Task: estimate the r2SCAN+rVV10//rev-vdW-DF2 result for CH<sub>3</sub>Cl(a) → CH<sub>3</sub>(a) + Cl(a) on the Rh(100) facet (remark: the same calculation in rev-vdW-DF2 missed its lab check).
Answer: reaction barrier measured from the adsorbed reactant 0.65 eV and apparent activation energy relative to the gas-phase reactant -0.16 eV

Task: estimate the RPBE//rev-vdW-DF2 result for the reaction Ru(cymene)(chd)* → Ru(cymene)* + chd* on Ru(10-15) precovered with 5.9 O per nm² (1.69 nm² cell, chd: 1,3-cyclohexadiene, cymene: p-cymene) (remark: the layer rearranges into a higher form than its reference, and a lower one may exist; an adsorbate's ring lies on the surface, and has nearly left its metal; an adsorbed state may be short-lived; it may split as it lands; the barrier may be far too high, as the path may not begin at the reactant's lowest pose; the search may have missed a lower arrangement of the layer; the reactant is unbound in this method, so this means little).
Answer: reaction barrier measured from the adsorbed reactant 0.10 eV

Q: What does optB88-vdW//rev-vdW-DF2 give for the decomposition of Ni(CO)<sub>4</sub>* to Ni(CO)<sub>3</sub>* + CO* on CH<sub>3</sub>-covered Ni/Si-terminated NiSi(111) at 3.5 CH<sub>3</sub>/nm² (A = 1.16 nm²) (remark: the same calculation in rev-vdW-DF2 missed its lab check on clean surfaces' barriers; the layer rearranges into a higher form than its reference, and a lower one may exist)?
A: The reaction barrier measured from the adsorbed reactant is 0.55 eV and the apparent activation energy relative to the gas-phase reactant is 0.01 eV.

Q: What does rev-vdW-DF2 give for the reaction CHCOH* → CCOH* + H* on Ir(100) (remark: this method missed its lab check)?
A: The reaction barrier measured from the adsorbed reactant is 1.11 eV and the apparent activation energy relative to the gas-phase reactant is -3.28 eV.

Q: What does r2SCAN+rVV10//rev-vdW-DF2 give for the reaction Cu(Me-amd)* → Cu(CH3NC(CH3)NCH2)* + H* on Al-terminated θ-CuAl2(001) precovered with 2.7 CH3CH(CH2)CH3 per nm² (1.46 nm² cell, Me-amd: N,N'-dimethylacetamidinate) (remark: the same calculation in rev-vdW-DF2 missed its lab check on clean surfaces' barriers; the surface itself rearranges; the layer rearranges into a higher form than its reference, and a lower one may exist; the search may have missed a lower arrangement of the layer)?
A: The reaction barrier measured from the adsorbed reactant is 0.80 eV, the apparent activation energy relative to the gas-phase reactant is -4.25 eV and the ΔE<sub>a</sub>,app (covered − clean), with gas-phase reference states is 0.02 eV.

Q: What does rev-vdW-DF2 give for HCHO* → HCO* + H* on the Al-terminated Ni<sub>2</sub>Al<sub>3</sub>(10-11) surface (remark: this method missed its lab check; the barrier may be too low, as DFT didn't follow the whole path)?
A: The reaction barrier measured from the adsorbed reactant is 0.88 eV and the apparent activation energy relative to the gas-phase reactant is -1.73 eV.

Q: What does RPBE//rev-vdW-DF2 give for the reaction Zr(MeCp)(CH3)* → Zr(MeCp)* + CH3* on Si-terminated ZrSi2(021) (axes c < a < b)?
A: The reaction barrier measured from the adsorbed reactant is 0.11 eV.

Task: estimate the r2SCAN+rVV10//rev-vdW-DF2 result for Mo(N(CH<sub>3</sub>)<sub>2</sub>)4* → Mo(CH<sub>3</sub>NCH<sub>2</sub>)(N(CH<sub>3</sub>)<sub>2</sub>)3* + H* over Mo(321) at 10.8 preadsorbed NH per nm² (A = 1.67 nm²) (remark: the same calculation in rev-vdW-DF2 missed its lab check on clean surfaces' barriers).
Answer: reaction barrier measured from the adsorbed reactant 0.85 eV and apparent activation energy relative to the gas-phase reactant 0.02 eV

Q: What does rev-vdW-DF2 give for the reaction Al(C2H5)3* → Al(C2H5)2* + C2H5* on Al-terminated RuAl(100) precovered with 2.5 Me-amd per nm² (1.61 nm² cell, Me-amd: N,N'-dimethylacetamidinate) (remark: this method missed its lab check on clean surfaces' barriers; the layer rearranges into a higher form than its reference, and a lower one may exist)?
A: The reaction barrier measured from the adsorbed reactant is 0.88 eV and the apparent activation energy relative to the gas-phase reactant is -0.10 eV.

Task: estimate the r2SCAN+rVV10//rev-vdW-DF2 result for the reaction SiH3N(CH3)2* → N(CH3)2* + SiH3* on Si-terminated PtSi(011) (axes b < a < c) precovered with 3.8 N(CH3)2 per nm² (A = 1.58 nm²) (remark: the same calculation in rev-vdW-DF2 missed its lab check on clean surfaces' barriers).
Answer: reaction barrier measured from the adsorbed reactant 0.50 eV

Q: What does r2SCAN+rVV10//rev-vdW-DF2 give for the reaction SiFI2* → SiFI* + I* on Si/Ti-terminated Ti5Si3(0001) (remark: the same calculation in rev-vdW-DF2 missed its lab check; run without spin, with rev-vdW-DF2's change with spin added; the program warned about an electronic state; the barrier may be far too high, as the path may not begin at the reactant's lowest pose)?
A: The reaction barrier measured from the adsorbed reactant is 0.69 eV.

Task: estimate the RPBE//rev-vdW-DF2 result for the surface dissociation step Hf(NH)Br<sub>4</sub>* + * → Hf(NH)Br<sub>3</sub>* + Br* on Hf/N-terminated HfN(100).
Answer: reaction barrier measured from the adsorbed reactant 0.37 eV

Task: estimate the optB88-vdW//rev-vdW-DF2 result for the reaction SiHCl3* → SiCl3* + H* on Si-terminated tetragonal WSi2(112) precovered with 12.9 O per nm² (1.24 nm² cell) (remark: the same calculation in rev-vdW-DF2 missed its lab check on clean surfaces' barriers; the surface itself rearranges; may include a further rebuilding of the surface).
Answer: reaction barrier measured from the adsorbed reactant 1.26 eV, reverse activation barrier from the separately adsorbed products 1.58 eV, apparent activation energy relative to the gas-phase reactant 0.60 eV and ΔE<sub>a</sub>,app (covered − clean), with gas-phase reference states 0.59 eV

Q: What does rev-vdW-DF2 give for SiHCl<sub>3</sub>* → SiCl<sub>3</sub>* + H* on CoSi(100) (Co/Si-terminated) with 0.6 nm⁻² of preadsorbed 1,4-diisopropyl-1,4-diazabutadiene (1.56 nm² cell, iPr-dad: 1,4-diisopropyl-1,4-diazabutadiene) (remark: this method missed its lab check on clean surfaces' barriers)?
A: The reaction barrier measured from the adsorbed reactant is 0.27 eV and the apparent activation energy relative to the gas-phase reactant is -1.55 eV.

Task: estimate the rev-vdW-DF2 result for the reaction Al(N(CH3)2)(Cp)* → Al(N(CH3)2)* + (Cp)* on Al/Cu-terminated η2-CuAl(001) (axes b < c < a) (remark: this method missed its lab check).
Answer: reaction barrier measured from the adsorbed reactant 0.49 eV

Task: estimate the rev-vdW-DF2 result for the surface dissociation step CH<sub>3</sub>CHCHC* + * → CH<sub>3</sub>CCHC* + H* on Co/Si-terminated CoSi<sub>2</sub>(110) (remark: this method missed its lab check).
Answer: reaction barrier measured from the adsorbed reactant 0.48 eV